| compound | space group | case | method | remark | highest-frequency Γ mode without LO–TO splitting [cm⁻¹] |
|---|---|---|---|---|---|
| Sc<sub>3</sub>CP | Cmcm | - | HSE | without LO-TO splitting | 511 |
| Zr<sub>2</sub>Sc<sub>3</sub>N<sub>4</sub> | R-3m | - | GGA-PBEsol | without LO-TO splitting | 581 |
| SnGaPt<sub>2</sub> | Fdd2 | - | r²SCAN | without LO-TO splitting | 212 |
| CoAgRb<sub>2</sub>Cl<sub>6</sub> | P-3m1 | - | PET-OMat-S (machine-learned potential) | without LO-TO splitting | 311 |
| Pd<sub>4</sub>TaW | P4/mmm | - | PET-OMat-S (machine-learned potential) | without LO-TO splitting | 202 |
| wurtzite magnesium selenide | P6<sub>3</sub>mc | -1.5% uniaxial strain parallel to [1-100] | GGA-PBEsol | without LO-TO splitting | 292 |
| Lu<sub>2</sub>TeS | P6<sub>3</sub>/mmc | - | PET-OMat-S (machine-learned potential) | without LO-TO splitting | 308 |
| C24H16 | P21 | at 4 GPa | rVV10 | without LO-TO splitting | 3179 |
| ZnTiP2O8 | C2/m, No. 12 | - | MACE-MPA-0 (machine-learned potential) | without LO-TO splitting | 1073 |
| K2HgSe2 | C2/m | - | GGA-PBEsol | without LO-TO splitting | 259 |
| ZrCuN<sub>2</sub> | P3m1 | - | HSE | without LO-TO splitting | 630 |
| CoHf<sub>2</sub>Ge | P2<sub>1</sub>/m | - | SevenNet-0 (machine-learned potential) | doubtful: it relaxed to a cell whose proportions differ from the given one's by over 8%; without LO-TO splitting | 226 |
| Al<sub>5</sub>Cu<sub>3</sub>NiIr | P4mm | - | r²SCAN | without LO-TO splitting | 391 |
| CaPdS2O | Cmcm | - | MACE-MPA-0 (machine-learned potential) | without LO-TO splitting | 499 |
| Ni<sub>6</sub>TiAs | P4/mmm | - | GGA-PBEsol | without LO-TO splitting | 292 |
| La2InTe | R-3m | - | SevenNet-l3i5 (machine-learned potential) | doubtful: it relaxed to a cell whose proportions differ from the given one's by over 8%; without LO-TO splitting | 107 |
| arsenic triselenide | - | sheet, in-plane ε<sub>xx</sub> = ε<sub>yy</sub> = -1.2% | MACE-MPA-0 (machine-learned potential) | without LO-TO splitting | 254 |
| GaLi<sub>3</sub>Te<sub>4</sub> | I-42m | - | PET-OMat-S (machine-learned potential) | without LO-TO splitting | 382 |
| Al<sub>2</sub>Fe<sub>9</sub>Si | P-3m1 | - | MACE-MPA-0 (machine-learned potential) | without LO-TO splitting | 342 |
| Y<sub>6</sub>CdMgSi<sub>4</sub> | P4/mmm | - | r²SCAN | without LO-TO splitting | 233 |
| Au<sub>3</sub>NiCa<sub>4</sub> | Pmm2 | - | PET-OMat-S (machine-learned potential) | without LO-TO splitting | 203 |
| Ag<sub>6</sub>SbPTe<sub>6</sub> | R3m | - | MACE-MPA-0 (machine-learned potential) | without LO-TO splitting | 263 |
| Ag<sub>3</sub>IrSr<sub>4</sub> | R-3m | - | HSE | without LO-TO splitting | 134 |
| Hg2PbSiAs4 | I-42m | - | PET-OMat-S (machine-learned potential) | without LO-TO splitting | 351 |
| PbZn3S2Se2 | Pmm2 | - | HSE12s | without LO-TO splitting | 300 |
| CdAgSeF | P4/nmm | - | PET-MAD-S 1.6 (machine-learned potential) | without LO-TO splitting | 303 |
| In<sub>2</sub>Si | Fm-3m | - | GGA-PBEsol | without LO-TO splitting | 179 |
| CuCoRhTa | F-43m | - | HSE | without LO-TO splitting | 231 |
| Si<sub>2</sub>H<sub>2</sub>Cl<sub>4</sub> | P2<sub>1</sub>/c | P = 4 GPa | r²SCAN+rVV10 | without LO-TO splitting | 2348 |
| AuRbCsBr<sub>4</sub> | Pmmm | - | MACE-MPA-0 (machine-learned potential) | without LO-TO splitting | 166 |
| IrMo<sub>2</sub>O<sub>6</sub> | P-3m1 | - | HSE | not the ground state; without LO-TO splitting | 651 |
| CuAgRh<sub>4</sub> | Amm2 | - | GGA-PBEsol | without LO-TO splitting | 237 |